Formula, System, Functional, Remark, Reacting H-Cl distance at the transition state [Å], Reacting W-O distance at the transition state [Å], Reacting O-H distance at the transition state [Å], Reacting W-Cl distance at the transition state [Å]
amorphous Al2O3 surface bearing 7.2 OH groups per nm², "reaction O-H* + WCl5 → O-WCl4* + HCl at a full inhibitor layer of acetylacetone (enol) (bound by Hacac + OH* → C5H7O2* + H2O; 3.6 per nm²), slab cell with a surface area of 1.11 nm²", r2SCAN+rVV10, "a surface atom is drawn up, over an unknown barrier; an unconfirmed saddle; one patch of a glass that a learned potential made; the slab has a lower form", 1.43, 1.89, 1.41, 2.68